Calculated properties

Calculations on an In atom (bonded to 6 O at 2.11 to 2.47 Å) in amorphous InGaZnO4 (cooled at 3 K/ps) (defect-free, quenched sample 3) with r2SCAN meta-GGA (remark: such values missed their lab check, which had only other elements; a learned potential made the glass) yield a ¹¹⁵In NQCC (C_Q) of -123 MHz and a quadrupolar asymmetry parameter ηQ of 0.54.

Calculations on the reaction O-H* + HfCp(NMe2)3 → O-Hf(NMe2)3* + CpH (first ligand exchange) on α-cristobalite SiO2(101) with single silanols (one OH per surface Si) at 4.9 per nm² (1.63 nm² surface cell) with r2SCAN+rVV10 yield a zero-point energy correction to the activation energy from the adsorbed state of -0.16 eV, a zero-point energy correction to the transition-state energy relative to the separated reactants of -0.14 eV and a ZPE(adsorbed state before reaction) − ZPE(separated reactants) of 0.02 eV.